bismuth at the Σ19 (331)[11̄0] symmetric tilt grain boundary in face-centered cubic copper, substituting for Cu 0.9 Å from the boundary plane, one solute atom per 1.11 nm²; r2SCAN (remark: this method missed its lab check); segregation energy relative to a substitutional site in bulk Cu (negative = favorable segregation) -0.42 eV
Ga at the coincidence interface of Cu(111) with N-terminated WC-type TaN(0001), substituting on the most compressed Cu site, one solute atom per 0.66 nm², matched at 4:3 surface cells, rotated by 30°, TaN strained by -0.6% and -0.6%; r2SCAN (remark: not checked against measurements; an idealized interface, with no sites tried inside the TaN); segregation energy relative to a substitutional site in bulk Cu (negative = favorable segregation) -0.04 eV
interfacial Zr at coincident Cu(001)/TiN(001), substituting for Cu 0.9 Å from the interface plane, one solute atom per 0.83 nm², matched at 13:9 surface cells, rotated by 33.7°, TiN strained by 1.5% and 1.5%; r2SCAN (remark: not checked against measurements; an idealized interface, with no sites tried inside the TiN); segregation energy relative to a substitutional site in bulk Cu (negative = favorable segregation) -1.46 eV